Simulation summary

trigonal Zn2Cu2LaBa (space group P-3m1, #164) was studied in HSE06, where its bulk elastic modulus equals 41 GPa.
Within PET-OMat-S (machine-learned potential), tetragonal NiTaTi2 (space group P4/mmm, #123) is found to have a bulk elastic modulus of 150 GPa.